{"compound": "a free-standing (010) film of 7 cation layers cut from θ (C2/m) Al2O3", "system": "indexed on a 11.8 × 2.9 × 5.6 Å cell, bare", "method": "r2SCAN+rVV10", "remark": "not checked against measurements; it may have no barrier to the lower form; only metastable", "surface formation energy (mean of both faces) [J/m2]": 2.38, "energy relative to the bulk α (corundum, R-3c) phase [meV per cation]": 757.4, "excess energy over the most stable geometry identified for the same slab [meV per cation]": 65, "absolute value of the vacuum-level discontinuity across the film [eV]": 0.00}
{"compound": "isolated slab with 8 metal-atom layers built from bulk P42/nmc Hf0.5Zr0.5O2 in the (112) orientation", "system": "Miller indices referred to a 3.6 × 3.6 × 5.2 Å cell, alternating Hf and Zr planes, 2 H2O adsorbed per 37 Å² cell on each surface", "method": "r2SCAN on r2SCAN+rVV10 geometries", "remark": "the same calculation in r2SCAN+rVV10 missed its lab check; it may have no barrier to the lower form; only metastable", "surface formation energy (mean of both faces, relative to the crystal and free H2O at 0 K) [J/m2]": 0.20}